Simulation summary

Formula, Space group, Functional, Computed band gap [eV]
Ba2CuTaO6, "Fm-3m, cubic", PBE, 0.40